Computed values

HSE gives KNaLaNbO₅ in P4/nmm, no. 129 an electronic permittivity of 3.22, a lowest optical vibration at Γ of 64 cm⁻¹ and a highest vibration at Γ, with the longitudinal shift of 865 cm⁻¹.
r²SCAN gives the (100) surface of Sc6ZrS8 in Fm-3m a surface energy of 0.64 J/m2.
r²SCAN gives NbMn₂Ni₉ in P4/mmm, no. 123 a volume of 11.5 Å³/atom.
the Bethe-Salpeter equation (on r2SCAN's bands, from G0W0's gap) gives scheelite ZrGeO₄ a calculated photon energy of the first bright exciton (counted from G0W0's gap) of 5.78 eV.